Computed values

[DFT-r2SCAN] Ca2GaSi3 (Fmmm): Bader volume averaged over Ca sites = 14.3 Å3, Bader volume averaged over Ga sites = 22.8 Å3, Bader volume averaged over Si sites = 24.4 Å3
[DFT-r2SCAN] Y3Mg3CuAg2 (#189): Re(ε) at 633 nm = -12, imaginary dielectric function ε2(633 nm) = 16
[r2SCAN+U] double perovskite La2CoPtO6: modulus of rigidity = 53.2 GPa, E = 144 GPa, Poisson's ratio = 0.36, mass density = 8.25 g cm⁻³, hydrostatic bulk modulus = 166 GPa, universal elastic anisotropy (AU) = 0.40
[r2SCAN+rVV10] Ac3GeSe2 (#71): average Bader charge of Ac = 1.73 e, average Bader charge of Ge = -2.13 e, average Bader charge of Se = -1.53 e
[r2SCAN+rVV10] AgTcCl4 (P-1): Bader volume averaged over Ag sites = 19.9 Å3, Bader volume averaged over Tc sites = 14.5 Å3, Bader volume averaged over Cl sites = 26.2 Å3
[DFT-r2SCAN] MgAl2Se4 (I-4): r2SCAN gap without SOC = 3.39 eV
[DFT-r2SCAN] Cr2IrAl2B2 (#65): volume magnetization μ0M = 0.13 T, electron spin polarisation at εF = -41 %
[DFT-r2SCAN] La3Mg4Ga4 (Immm): interband contribution to ε2 at 3 eV = 9.6, interband contribution to ε2 at 5 eV = 6.5
[r2SCAN+rVV10] Ca4GeI4 (#12): per-atom electron population of the occupied Ge(4s) states = 1.7, occupied Ge 4s band centre relative to the VBM = -7.34 eV, per-atom electron population of the occupied Ge(4p) states = 4.6, occupied Ge 4p band centre relative to the VBM = -0.85 eV, per-atom electron population of the occupied I(5p) states = 5.7, occupied I 5p band centre relative to the VBM = -4.44 eV
[DFT-r2SCAN] BaGd2PdO5 (#127): mean atomic spin moment of gadolinium including its induced spin density = 7 Bohr magnetons
[r2SCAN+U+rVV10] C3H9Cl3MnN2O2 (#29): per-atom electron population of the occupied C(2p) states = 2.7, occupied C 2p band centre relative to the VBM = -5.70 eV, per-atom electron population of the occupied O(2p) states = 5.0, occupied O 2p band centre relative to the VBM = -5.03 eV, per-atom electron population of the occupied Cl(3p) states = 5.7, occupied Cl 3p band centre relative to the VBM = -2.06 eV
[DFT-r2SCAN] SrNi2Rh (#166): electric field gradient Vzz at Sr = -9.34 ×10²¹ V/m², η of the EFG at Sr = 0.00, magnitude of the Sr quadrupole coupling constant = 68.9 MHz, highest zero-field quadrupole resonance frequency of the Sr nuclei = 11.5 MHz, electric field gradient Vzz at Ni = -1.02 ×10²¹ V/m², η of the EFG at Ni = 0.00
[DFT-r2SCAN] CsYCr2O8 (P-3m1): per-atom electron population of the occupied Cs(5p) states = 6.0, occupied Cs 5p band centre relative to the VBM = -5.48 eV, per-atom electron population of the occupied Y(4d) states = 1.1, occupied Y 4d band centre relative to the VBM = -2.68 eV, per-atom electron population of the occupied Cr(3d) states = 3.9, occupied Cr 3d band centre relative to the VBM = -3.47 eV
[r2SCAN+rVV10] KTe6 (#15): mean atomic volume = 35 Å³ per atom
[r2SCAN+U] LaMn3Rh4O12 (#204): ∂Eg/∂p = 13.0 meV/GPa, calculated ∂Eg/∂(ln V) = -2.93 eV, calculated derivative of the smallest direct gap with respect to ln V = -2.80 eV, log-log slope of magnetic moment versus volume = 0.35, hydrostatic bulk modulus = 226 GPa
[DFT-r2SCAN] ScMnGe (Pnma): per-atom electron population of the occupied Sc(3d) states = 1.9, occupied Sc 3d band centre relative to EF = -1.92 eV, per-atom electron population of the occupied Mn(3d) states = 5.6, occupied Mn 3d band centre relative to EF = -3.03 eV, per-atom electron population of the occupied Ge(4s) states = 1.4, occupied Ge 4s band centre relative to EF = -9.21 eV
[DFT-r2SCAN] TiAu4In (#47): Ti-3d N(EF) per eV per Ti atom = 1.42, Au-5d N(EF) per eV per Au atom = 0.067, In-5s N(EF) per eV per In atom = 0.11, In-5p N(EF) per eV per In atom = 0.18
[DFT-r2SCAN] SrIr2GaSi (#129): product of resistivity and electron mean free path along the least favourable axis = 24.1 ×10⁻¹⁶ Ω m²
[DFT-r2SCAN] La3Fe4Al2 (#12): La-5d N(EF) per eV per La atom = 0.61, La-4f N(EF) per eV per La atom = 0.073, Fe-3d N(EF) per eV per Fe atom = 0.70, Al-3p N(EF) per eV per Al atom = 0.32
[DFT-HSE06] K2Cd2PuTe4 (#12): calculated minimum direct band gap = 0.47 eV
[DFT-r2SCAN] Ba2Sn3Ge2 (#12): elastic stiffness constant C11 = 53.9 GPa, elastic stiffness constant C12 = 27.1 GPa, elastic stiffness constant C13 = 15.3 GPa, elastic stiffness constant C22 = 72.7 GPa, elastic stiffness constant C23 = 25.2 GPa, elastic stiffness constant C33 = 72.5 GPa
[r2SCAN+rVV10] FrRb2As (#63): electric field gradient Vzz at Fr = 32.4 ×10²¹ V/m², η of the EFG at Fr = 0.50, electric field gradient Vzz at Rb = 7.92 ×10²¹ V/m², η of the EFG at Rb = 0.08, magnitude of the Rb quadrupole coupling constant = 25.6 MHz, highest zero-field quadrupole resonance frequency of the Rb nuclei = 12.8 MHz
[r2SCAN+rVV10 shifted to the HSE06 gap] PbCPH6Cl3 (#6): direct absorption edge (α = 1 μm⁻¹) = 3.20 eV, calculated E_onset − Eg = 0.10 eV, direct absorption edge (α = 10 μm⁻¹) = 3.85 eV, optical absorption coefficient for vertical transitions at a wavelength of 589 nm = 0.00 per μm, ideal solar cell efficiency for a 0.5 μm thick absorber with direct absorption only = 2.8 %
[r2SCAN+rVV10] Cs2SiCl5F (#107): mean atomic volume = 28 Å³ per atom
[DFT-r2SCAN] Y12Fe6Al (#204): site-projected magnetic moment of Y = -0.14 Bohr magnetons, site-projected magnetic moment of Fe = 2.27 Bohr magnetons, site-projected magnetic moment of Al = 0.03 Bohr magnetons
[r2SCAN+rVV10] Rb2TlGe2Cl7 (#12): calculated minimum direct band gap = 1.80 eV, calculated Eg (with SOC) = 1.73 eV
[DFT-r2SCAN] BaIrPd2Ga4 (R-3m): per-atom electron population of the occupied Ga(4s) states = 1.2, occupied Ga 4s band centre relative to EF = -6.60 eV, per-atom electron population of the occupied Ga(4p) states = 2.2, occupied Ga 4p band centre relative to EF = -3.48 eV
[r2SCAN shifted to the HSE06 gap] Ba2ZnB6O12 (#2): direct absorption edge (α = 1 μm⁻¹) = 6.76 eV, calculated E_onset − Eg = 0.73 eV, direct absorption edge (α = 10 μm⁻¹) = 7.93 eV, optical absorption coefficient for vertical transitions at a wavelength of 589 nm = 0.00 per μm, ideal solar cell efficiency for a 0.5 μm thick absorber with direct absorption only = 0.0 %
[DFT-r2SCAN] Hf3CuAu2Zn3 (#189): per-atom electron population of the occupied Hf(5d) states = 3.4, occupied Hf 5d band centre relative to EF = -2.57 eV, per-atom electron population of the occupied Cu(3d) states = 9.7, occupied Cu 3d band centre relative to EF = -3.47 eV, per-atom electron population of the occupied Au(5d) states = 9.4, occupied Au 5d band centre relative to EF = -5.96 eV
[DFT-r2SCAN] PbPu(BO3)2 (#148): E_f = -2.6 eV/atom
[r2SCAN+rVV10] BaAl2Se4 (#66): hole effective mass along the b axis = 0.82 m0, hole effective mass along the c axis = 1.3 m0, effective hole mass parallel to a = 1.5 m0
[r2SCAN+rVV10] FeInO (#123): reflectivity at 450 nm = 59 %, reflectivity at 550 nm = 69 %, reflectivity at 633 nm = 70 %, reflectivity at 650 nm = 71 %